Hf6C5N in C2/m; PBEsol; density: 13.09 g/cc; decomposition energy (negative if stable): -3 meV per atom; density of states at the Fermi level: 0.16 per eV per atom